Calculated properties

At the DFT (r2SCAN) level, Ag substituting for Pd (AgPd) in tetragonal La2CoPdC (P4/mmm) (1/6 substitution) shows an electronic DOS in a window of about ±0.4 eV centered on the Fermi energy of 0.514 states/eV per atom.
At the hybrid DFT (HSE06) level, Li2MgCoF6 (R3) shows a calculated largest E_g near the Fermi energy of 5.236 eV, a calculated occupied-unoccupied gap of 5.236 eV and a max. atomic spin moment m_s of 2.728 μ_B.